Computed values

formula, space group, system, theory, remark, result
tetragonal VTiO4, No. 113, -, PBEsol, -, volume 10.0 Å³ per atom
AuNiSn, I4/mmm, "(001) surface, 18.8 Å film", LDA, -, work function 4.64 eV
trigonal Mg8Ca3Sr, No. 156, -, PBE, doubtful: it includes the strain energy of another functional's geometry, energy of mixing from SrMg2 and CaMg2 in the P63/mmc structure 3.147 meV/atom
tetragonal scheelite VBiO4, -, "Hf_Bi, sublattice concentration 1/4", HSE06, -, calculated gap between filled and empty levels 1.841 eV; net spin moment of the cell 1 μB; largest spin moment on one atom 0.727 μB
orthorhombic Sn2SiGeO8, No. 47, -, PBEsol, doubtful: the cell and its end members may not have kept one structure, energy of mixing from SnGeO4 and SnSiO4 in the Pmmm structure -2.725 meV/atom
trigonal Sn2ZrBa3O9, No. 164, "Va_Sn^{0}, 45-atom simulation cell", r2SCAN, -, net spin moment of the cell 4 μB; largest spin moment on one atom 0.576 μB
monoclinic MoWSe2Te2, No. 8, "atomically thin sheet, 2-layer-thick film", HSE06@PBE, -, calculated smallest direct gap 1.544 eV
rhombohedral W2MoN3, No. 155, "P_N, sublattice concentration 1/12", PET-MAD-S 1.6 (machine-learned potential), -, substitution energy 1.10 eV